Computed values

When Pd3GaBiS2 in R-3m (-1.5% biaxial strain in the (10-10) plane) is calculated with PBE, the density of states within about 0.2 eV of the Fermi energy is 0.426 states/eV per atom, the strain energy is 2.785 meV/atom and the average in-plane stress (tensile positive) is -1.422 GPa.

When WHfN2 in P-6m2, No. 187 ((0001) in-plane biaxial strain of +4.5%) is calculated with r2SCAN, the density of states within about 0.2 eV of the Fermi energy is 0.373 states/eV per atom, the average Fermi velocity is 3.531 10⁵ m/s, the strain energy is 73.58 meV/atom and the average in-plane stress (tensile positive) is 22.26 GPa.

We ran LDA on Ni6Ge2P in P-62m and found that its density of states within about 0.2 eV of the Fermi energy is 0.214 states/eV per atom.

We ran WC on BeTe (beryllium telluride) in Fm-3m, No. 225 and found that its density of states within about 0.2 eV of the Fermi energy is 0.294 states/eV per atom, its average Fermi velocity is 6.752 10⁵ m/s and its energy relative to zinc blende is 451.4 meV/atom.

We ran optB88-vdW on NbTiSr2O6 in P4/mmm, No. 123 and found that its density of states within about 0.2 eV of the Fermi energy is 0.221 states/eV per atom.

When TaHfC in R3m, No. 160 is calculated with PBE, the density of states within about 0.2 eV of the Fermi energy is 0.602 states/eV per atom and the average Fermi velocity is 4.192 10⁵ m/s.

When NiPdGeSi in P4mm, No. 99 ((100) in-plane biaxial strain of +0.8%) is calculated with PBEsol, the density of states within about 0.2 eV of the Fermi energy is 0.303 states/eV per atom, the strain energy is 0.343 meV/atom and the average in-plane stress (tensile positive) is 0.563 GPa.

We ran PBEsol on Al4NiPt3 in R3, No. 146 (+2% uniaxial deformation along [1-100]) (remark: doubtful) and found that its density of states within about 0.2 eV of the Fermi energy is 0.195 states/eV per atom.

When Sn2CuAg2Ni3 in Pmm2, No. 25 ((001) in-plane biaxial strain of +2%) is calculated with r2SCAN, the density of states within about 0.2 eV of the Fermi energy is 0.473 states/eV per atom, the strain energy is 1.695 meV/atom and the average in-plane stress (tensile positive) is 0.589 GPa.

We ran PBE on Al4Ir in C2/m, No. 12 (under 10 GPa pressure) and found that its density of states within about 0.2 eV of the Fermi energy is 0.310 states/eV per atom.

When InBN2 in Cm, No. 8 is calculated with PBEsol, the density of states within about 0.2 eV of the Fermi energy is 0.031 states/eV per atom.

We ran PBEsol on SnRuPb2O6 in I4/m, No. 87 and found that its density of states within about 0.2 eV of the Fermi energy is 0.453 states/eV per atom, its near-E_F spin polarization is -87.94 % and its maximum spin magnetic moment on a single atom is 1.312 Bohr magnetons.

When SiAl2 in P6222, No. 180 is calculated with PBEsol, the density of states within about 0.2 eV of the Fermi energy is 0.412 states/eV per atom.

We ran PBEsol on Fe2SSe in P4/nmm (remark: doubtful) and found that its density of states within about 0.2 eV of the Fermi energy is 0.641 states/eV per atom.

When TiSSe in P3m1, No. 156 is calculated with LDA, the density of states within about 0.2 eV of the Fermi energy is 0.268 states/eV per atom and the average Fermi velocity is 3.703 10⁵ m/s.

We ran RPBE on Fe2LaBaO6 in Fm-3m, No. 225 (without spin polarization) and found that its density of states within about 0.2 eV of the Fermi energy is 1.655 states/eV per atom and its energy relative to the ferromagnetically initialized state is 1042 meV per Fe atom.